Computed values

r2SCAN predicts that monoclinic Pr2Co6Al19 (C2/m) has a mean interband ε2 from 800 to 2500 nm of 33.
r2SCAN gives orthorhombic Mg3Zr13 (Amm2) an elastic constant (C44) of 39.3 GPa, an elastic constant (C55) of 25.0 GPa and an elastic constant (C66) of 30.2 GPa.
r2SCAN shifted to the HSE06 gap gives monoclinic Tl2Cu2US4 (C2/m) a theoretical onset above band gap of 0.67 eV, an onset of direct absorption at 10 per μm of 2.79 eV, a direct absorption at 589 nm of 0.00 per μm and an efficiency of an ideal solar cell 0.5 μm thick by direct absorption of 10.3 %.
r2SCAN predicts that BaYPd2As2 (P-3m1) has an interband ε2 (3 eV) of 5.5 and an interband ε2 (5 eV) of 6.8.
r2SCAN + spin-orbit coupling predicts that Ag2S (Cmcm) has a valence spin splitting of 0.00 meV, a valence spin splitting coefficient α of 0.00 eV Å, a conduction spin splitting of 0.00 meV and a conduction spin splitting coefficient α of 0.00 eV Å.
r2SCAN predicts that monoclinic La6CoCu2 (P21/c) has a states at the Fermi level of 0.95 per eV per atom.
r2SCAN gives orthorhombic Nb4GaC2 (Cmcm) an interband ε2 (0.5 eV) of 62, an interband ε2 (0.75 eV) of 40, an interband ε2 (1 eV) of 38, an interband ε2 (1.25 eV) of 27, an interband ε2 (1.5 eV) of 28 and an interband ε2 (2 eV) of 21.
r2SCAN+rVV10 gives orthorhombic K3WO(SH)S3 (Pmn21) a field gradient Vzz (H) of 2.20 ×10²¹ V/m², a field gradient's asymmetry (H) of 0.01, a quadrupole coupling size (H) of 0.152 MHz and a highest NQR line (H) of 0.114 MHz.
r2SCAN predicts that tetragonal Ir2PdAl3 (P4/mmm) has an interband ε2 (0.5 eV) of 41, an interband ε2 (0.75 eV) of 27, an interband ε2 (1 eV) of 23, an interband ε2 (1.25 eV) of 25, an interband ε2 (1.5 eV) of 22 and an interband ε2 (2 eV) of 10.
r2SCAN+U predicts that rhombohedral Tl2Nb6VCl18 (R-3) has a mean Bader charge (Tl) of 0.81 e, a mean Bader charge (Nb) of 1.39 e, a mean Bader charge (V) of 1.48 e and a mean Bader charge (Cl) of -0.64 e.
r2SCAN gives orthorhombic ScTaCo2Sb2 (Pmn21) a theoretical least direct gap of 1.03 eV and a theoretical band gap with spin-orbit coupling of 0.95 eV.
r2SCAN predicts that ZnGeF6 (P-31c) has a hole mass (in the ab plane) of 15 m_e and a hole mass (along c) of 7.0 m_e.